{"formula": "BiFeSr₂O₆", "sg": "P4/mmm", "xc": "PBEsol", "total magnetic moment per atom [Bohr magnetons per atom]": 0.36}